1. wurtzite CdS, space group P6₃mc (No. 186), doped with Ga at 2.78% of the Cd sites (5.5×10^20 cm^-3), periodic array of neutral dopants, at the undoped r2SCAN+rVV10 lattice, no spin-orbit coupling: LAK on r²SCAN geometries (remark: the same calculation in HSE06 missed its lab check) Fermi energy EF above the valence-band maximum (VBM) 2.809 eV, increase in the optical gap ΔEg,opt 0.942 eV, electron Drude effective mass 0.387 m_e, unscreened plasma energy ħω_p 1.41 eV
2. non-crystalline Al₂O₃ carrying 7.2 fluorine atoms per nm² of surface, Cl atom (bonded to Ta, and to Al of the surface; Cl-Ta 2.62 Å, Cl-surface Al 2.19 Å) of intact adsorbed TaCl5, coverage 0.90 per nm²: r²SCAN ΔSCF on r²SCAN+rVV10 geometries (remark: not checked against measurements; one small patch, and a learned potential made the glass; the surface is metastable, as it has a lower form; a bond of the surface opens) Cl 2p3/2 core-level shift vs. the mean of the 5 Cl atoms bonded to Ta in gas-phase TaCl₅ 0.09 eV, initial-state effect on the chlorine 2p3/2 binding-energy shift with respect to Cl bound to Ta in gas-phase TaCl₅, an average over 5 such atoms 0.62 eV, core-hole screening (final-state) term of the Cl 2p3/2 shift relative to Cl bonded to Ta in gaseous TaCl₅, a 5-atom average -0.53 eV
3. aqueous conversion of [Al(C10H13N2O8)(H2O)] (octahedral, singlet, ligand bound by 2 amine N and 3 carboxyl O, protonated at carboxyl O) to [Al(C10H13N2O8)] (octahedral, singlet, ligand bound by 2 amine N and 4 carboxyl O, protonated at carboxyl O), balanced by liquid water; ligand, in any protonation state: ethylenediaminetetraacetate: r²SCAN-D4/SMD//B3LYP-D4 with no outer waters (remark: not checked against measurements) ΔG° at 25 °C 6.8 kJ/mol
4. interstitial B in amorphous Ta₄N, relaxed from the largest voids, mean over sites: RPBE on r²SCAN geometries (remark: not checked against measurements; a learned potential made the glass) solution energy referenced to bulk B -1.18 eV
5. Si(100)-(2×1) surface with every surface dimer terminated by one F per atom, etch step (*Si)2(*SiF)SiF + F(g) → (*Si)(*SiF)SiF2 + *Si• (F• breaking the Si-Si back bond), 1.18 nm² cell: r²SCAN+rVV10 (remark: this method missed its lab check on barriers; no saddle was found; semilocal DFT tends to lower or remove radicals' barriers; the path was followed in a higher electronic state) Ea from the initial state of the path 0.00 eV
6. a-InGaZnO (In:Ga:Zn = 1:1:4), Zn atom (bonded to 4 O; 3.97 Å from the defect) at an O vacancy (charge 0; the missing O was bonded to 1 In and 2 Zn; nearest metals Zn at 1.6 Å, Zn at 1.7 Å, In at 1.8 Å, Zn at 2.8 Å and In at 3.0 Å): LAK on r²SCAN geometries (remark: such values missed their lab check; a learned potential made the glass; the sign means little, as η is near 1) C_Q (e²qQ/h) of ⁶⁷Zn -12.6 MHz
7. H₃PO₄ attack on a Si(OH)₃-OSiH₃ cluster representing SiO₂ with Si–O bond rupture in aqueous medium, 6 further explicit waters, etchant at 1 mol/L, associative path: r²SCAN-D4/SMD//B3LYP-D4 (remark: this method missed its lab check; a structure keeps a stray imaginary mode) relative Gibbs energy of the adduct INT2 (25 °C, separated reactants as zero) 56.9 kJ/mol
8. transition state of the gas-phase reaction Hf(CH3O)(MeCp)2(CH3) + cyclo[OSiH2OSiH2OSiH2] → Hf(OSiH2OSiH2OSiH2CH3)(CH3O)(MeCp)2, singlet path; second reactant: a molecular model of a siloxane ring of three Si; surface modeled: silica: ωB97X-D3(BJ) forming Si–C bond length 2.38 Å, Mayer bond order (MBO) of the Si–C bond being formed 0.44
9. zincblende SiGe, P-vacancy pair (P_Si–V_Si), an ordered alloy, net spin 2 μB at charge -1 and 1 μB at charge -2: HISS (remark: the same atoms are lower as another defect; the spin is unsure; such barriers missed their lab check, and real ones can be far lower) Marcus barrier for conduction-band electron capture by the -1 charge state 0.00 eV, Marcus-theory energy barrier to hole capture, initial charge -2 1.00 eV
10. amorphous gallium zinc oxide with an atomic Ga:Zn ratio of 1:2, O atom (bonded to 1 Ga and 3 Zn; 3.27 Å from the defect) at interstitial H (charge -1; as a hydroxyl; nearest metals Zn at 2.2 Å, Zn at 2.4 Å, Zn at 2.5 Å, Zn at 2.6 Å and Zn at 2.7 Å): r2SCAN (remark: not checked against measurements; a learned potential made the glass; metals trap two of the electrons, and in HSE06 such forms are almost never as stable as charge +1; includes a lasting rearrangement of the glass; without the cell's charged background, about 0.2 eV higher per unit of positive charge; with the core hole its sign may differ) initial-state oxygen 1s core-electron binding energy minus its mean value in the film without defects 0.15 eV, ΔEB(O 1s, initial state) with respect to the same site in the defect-free cell -0.29 eV
11. WO₃ glass, reaction W-O + HF → W-F + H-O of one molecule with one W-O bond, at one 1.93 Å bond picked as typical, with the attacked W bonded to 6 O, and the leaving O to 2 W at an angle of 109° to the bond: r²SCAN+rVV10 (remark: a learned potential made the glass; its cells are open ones, with large voids; the attacked bond doesn't fully break) ΔZPE‡ relative to the separated gas molecule and glass host 0.00 eV, reaction-energy zero-point correction ΔZPE (free gas and pristine glass as reference) 0.11 eV
12. reaction Si2Cl6* → 2 SiCl3* on Ni-terminated δ-Ni2Si(100) (axes b < a < c) precovered with 3.8 Cl per nm², 1.05 nm² cell: rev-vdW-DF2 (remark: this method missed its lab check on clean surfaces' barriers; the barrier may be too high, as the path starts above the reactants' lowest state; the surface itself rearranges; the layer rearranges into a higher form than its reference, and a lower one may exist; any barrier to entering the layer is left out; only an estimate, as no saddle converged) TS energy vs. gas-phase reactant -0.73 eV
13. amorphous In-Ga oxide (In:Ga = 2:1), Ga atom (bonded to 5 O; 3.35 Å from the defect) at an O vacancy (charge +2; the missing O was bonded to 4 In; nearest metals In at 2.1 Å, In at 2.2 Å, In at 2.4 Å, In at 2.7 Å and In at 3.2 Å): r2SCAN (remark: such values missed their lab check; a learned potential made the glass) ⁷¹Ga quadrupolar coupling constant C_Q -25.7 MHz, quadrupolar asymmetry 0.48
14. GeO2 on Ge(001), O atom (bonded to 1 H at 0.99 Å and 2 Ge at 1.88 to 1.90 Å; bonded to the added H; 4.8 Å into the amorphous GeO2 from the interface) at interstitial H (charge +1; 3.8 Å into the amorphous GeO2 from the interface) in a stack: HSE06 ΔSCF (remark: atoms' shifts narrowly missed their lab check; one small model of the interface) O 1s core-level shift relative to the same atom in the defect-free structure 2.90 eV
15. amorphous In-Ga-Zn oxide (In:Ga:Zn = 3:2:1), O atom (bonded to 2 In and 1 Ga; 3.66 Å from the defect) at an O vacancy (charge +2; the missing O was bonded to 2 In, 1 Ga and 1 Zn; nearest metals Ga at 2.0 Å, In at 2.1 Å, Zn at 2.2 Å, In at 2.2 Å and In at 3.4 Å): HSE06 on r²SCAN geometries (remark: such values missed their lab check; a learned potential made the glass) C_Q(¹⁷O) 5.47 MHz
16. MoCl₅ on GaN(0001) with 75% of top Ga sites capped by NH₂ and 25% by NH₃, coverage 0.95 per nm², intact: r²SCAN+rVV10 (remark: the gap nearly closes, so it's sensitive to the cell and method; the slab has an unscreened polarization field) deformation energy of the substrate 0.02 eV, E(adsorbate in adsorbed geometry) − E(relaxed free adsorbate) 0.08 eV, interaction energy of the deformed adsorbate and surface -0.75 eV, nonlocal correlation contribution to the adsorption energy (dispersion) -0.41 eV, change in zero-point energy upon adsorption 0.01 eV, highest harmonic vibrational frequency of the adsorbate 458 cm-1
17. (101) face of alpha-cristobalite SiO₂ with 2.4 O-bound trimethylsilyl groups and 2.4 OH groups per square nanometre, C atom (in CH2O; bonded to 2 H and O, and to C of the surface) of reacted HCHO (turned into C2H5O (with CH3 from the slab, on Si)), coverage 0.61 per nm²: r²SCAN ΔSCF on r²SCAN+rVV10 geometries (remark: its lab check passed, but had no case like this; one of several forms of this termination; other products may be lower) binding energy Eb of the carbon 1s level with respect to the vacuum level of the surface without adsorbates (calibrated to one measured line) 291.46 eV
18. free-standing rutile (P42/mnm) GeO₂(100) slab with 6 cation layers, 2×2 cell, with 3 HF taken up on each face per 51 Å² cell: r²SCAN+rVV10 (remark: not checked against measurements; sensitive to the arrangement of H) ⟨d(OH–cation)⟩ for OH shared by 2 cations (lower-vacuum-level surface) 1.91 Å, average Bader charge of OH bridging 2 cations on the termination with the lower vacuum level -0.59 e
19. clean m-ZrO₂(1̄11), I atom (bonded to Hf, and to 2 Zr of the surface) of intact adsorbed HfI4, coverage 0.75 per nm²: PBEsol ΔSCF on r²SCAN+rVV10 geometries (remark: its lab check passed, but had no case like this) binding energy Eb of the iodine 3d5/2 level with respect to the vacuum level of the surface without adsorbates (calibrated to one measured line) 624.53 eV
20. Ni3Si (Pm-3m), Zn on Si's site: r2SCAN Bader charge on Zn 0.33 e, μ(Zn) 0.02 Bohr magnetons, relaxation volume 2.3 Å^3, shortest zinc-nickel distance 2.49 Å
21. bare (110) facet of InAs, band of the In-Cl stretch of Cl bonded to In (one mode per cell) at the reacting site after the step HfCl4 → HfCl3* + Cl*, 1.6 nm² cell: r²SCAN+rVV10 (remark: noisy force constants; the product may have lower forms) harmonic frequency ω 317 cm-1
22. the reaction CH3CH2I* → CH2CH2I* + H* on Mo(110) precovered with 10.7 O per nm², 1.12 nm² cell: harmonic transition-state theory on RPBE//rev-vdW-DF2 (remark: the layer has a lower arrangement that the search missed; the barrier may be too high, as the path starts above the reactants' lowest state; the layer rearranges into a higher form than its reference, and a lower one may exist; any barrier to entering the layer is left out; further bonds break past the saddle) log10 of the reactive sticking probability at 300 °C, assuming no blocking by the layer -15.5
23. β-Si3N4 (P63/m), Si on N's site next to Si on N's site, charge -1, spin 1/2, on the N site with 3 Si at a mean 1.73 Å and the N site with 3 Si at a mean 1.73 Å, about C1 symmetry, nucleus: Si with 4 N at 1.72 to 1.80 Å, 2.7 Å from the atom with the most spin: r²SCAN on HSE06 geometries (remark: this charge is never the stable one; the isotropic part lacks core polarization) ²⁹Si Fermi contact term -5.83 MHz, ²⁹Si anisotropic HFCC A_aniso (A∥ = A_iso + 2A_aniso) -11.4 MHz
24. gaseous Mo(CO)(N2), name: carbonyl(dinitrogen)molybdenum: binary-encounter-Bethe (BEB) theory on G0W0 levels//ωB97X-D3(BJ) (remark: not checked against measurements; a ground state's spin is unsure) Maxwellian-averaged ionization rate coefficient at an electron temperature of 2 eV 1.9e-15 m³/s, Maxwellian-averaged ionization rate coefficient at an electron temperature of 3 eV 8.5e-15 m³/s, Maxwellian-averaged ionization rate coefficient at an electron temperature of 5 eV 3.4e-14 m³/s, Maxwellian-averaged ionization rate coefficient at an electron temperature of 10 eV 1.2e-13 m³/s
25. amorphous In-Ga oxide (In:Ga = 1:1), O atom (bonded to 2 In and 1 Ga at 1.85 to 2.22 Å), defect-free, quenched sample 7: LAK on r²SCAN geometries (remark: such values missed their lab check; a learned potential made the glass) C_Q(¹⁷O) 4.20 MHz
26. amorphous phosphosilicate with a 1:8 phosphorus-to-silicon atom ratio (represented by Si₃₂P₄O₇₄), reaction Si-O + CH3OH → Si-OCH3 + H-O of one molecule with one Si-O bond, at one 1.62 Å bond picked as typical, with the attacked Si bonded to 4 O, and the leaving O to 2 Si at an angle of 131° to the bond: PBE0-D3(BJ) on r²SCAN+rVV10 geometries (remark: barely checked against measurements; the glass is a bond-switching model; probably about 0.2 eV too low, to judge by coupled cluster on molecules) transition-state energy relative to the gas-phase molecule and pristine glass 1.85 eV, ETS − E(lowest state of the molecule beside the bond) 2.07 eV
27. HCOOH* decomposition into HCO* and OH* on the Ir(211) surface carrying 1.6 acac groups per nm², 1.82 nm² cell, acac: acetylacetonate: rev-vdW-DF2 (remark: this method missed its lab check on clean surfaces' barriers; the layer has a lower arrangement that the search missed; counts from the reactant's rearranged layer; the top may be too high, as its layer is in a higher form than the reactant's; the search may have missed a lower arrangement of the layer) reverse barrier referenced to the products adsorbed separately 1.54 eV
28. additional Ar atom in a-Ta₂N, in one cell, at the most stable site, with nearby atoms Ta 2.55, N 2.60, Ta 2.64, N 2.65, Ta 2.69, N 2.73, N 2.80, Ta 3.01, Ta 3.05, Ta 3.20 Å away, without zero-point energy: PBEsol on rescaled r²SCAN geometries (remark: not checked against measurements; a most stable site has a host atom moved to another place, and a lower one may have been missed; a learned potential made the glass) insertion energy at the most favourable site per atom, with respect to Ar gas 3.85 eV
29. vapor-phase conversion of RhF₆ and TiCl₄ into RhClF₅ and TiCl₃F by exchange of ligands: transition-state theory with Eckart tunneling on PBE0-D3(BJ)//ωB97X-D3(BJ) (remark: not checked against measurements; in ωB97M-V at 300 °C it's limited by collisions, so only an upper bound; overstated, as the saddle lies below the reactants; the pair may be trapped as a complex) log10 of the bimolecular rate constant in cm³/(molecule·s) at 100 °C (high-pressure limit) -9.7, log10 of the bimolecular rate constant in cm³/(molecule·s) at 200 °C (high-pressure limit) -9.7, log10 of the bimolecular rate constant in cm³/(molecule·s) at 300 °C (high-pressure limit) -10.0, log10 of the bimolecular rate constant in cm³/(molecule·s) at 400 °C (high-pressure limit) -10.4
30. cubic diamond (carbon), S-S pair (S_C–S_C), in its lowest form at each charge: DD-r²SCAN relaxation volume in charge state 0 15.5 Å^3, biaxial strain coefficient of the formation energy, (001) plane, tensile strain positive, charge state q = 0 -810 meV/%, rate of change of the formation energy with uniaxial-stress tensile strain along [110], q = 0, lowest value over orientations -549 meV/%, rate of change of the formation energy with uniaxial-stress tensile strain along [110], q = 0, highest value over orientations -252 meV/%
31. Al(CH₃)₂–Cl bond-breaking step Al(CH₃)₂Cl* → Al(CH₃)₂* + Cl* on Al-terminated RuAl(100) with 2.5 acac nm⁻² preadsorbed, 1.61 nm² cell, acac: acetylacetonate: rev-vdW-DF2 (remark: this method missed its lab check on clean surfaces' barriers; the saddle has no imaginary mode on a rigid slab; any barrier to entering the layer is left out) TS energy vs. gas-phase reactant -0.77 eV
32. SiC (P63mc), Ni on Si's site at the C core of the Frank partial of vacancy type, 4H polytype, Burgers vector 1/4[0001], line along ⟨11-20⟩, fault plane (0001), lowest core structure found, one defect per 12.3 Å of line: r2SCAN (remark: not checked against measurements) charge transition level ε(+1/0) at the dislocation core, relative to the bulk VBM 0.64 eV, charge transition level ε(0/-1) at the dislocation core, relative to the bulk VBM 1.61 eV, Fermi level above the bulk VBM at which the defect in the bulk changes between charge states +1 and 0 0.33 eV, Fermi level above the bulk VBM at which the defect in the bulk changes between charge states 0 and -1 0.76 eV, Fermi level above the bulk VBM at which the defect in the bulk changes between charge states -1 and -2 2.13 eV